DFT results

Compound & Space group & Functional & Calculated band gap E$_{g}$ [eV] \\
\hline
Cs$_{2}$KInBi$_{2}$ & No. 72 & r2SCAN+rVV10 & 0.65 \\